Calculated properties

| Crystal | Space group | Theory | Result |
|---|---|---|---|
| Hg$_2$V$_5$Nb | P-4m2 | r²SCAN | mass density 9.62 g/cc; energy above the convex hull of competing phases 148 meV per atom; cohesive energy per atom 3.72 eV/atom; N(E$_F$) 0.74 per eV per atom |
| V$_2$AlO$_4$ | Imma | r²SCAN+U | stabilization energy of the best altermagnetic state over the best non-altermagnetic state -14.3 meV per magnetic atom |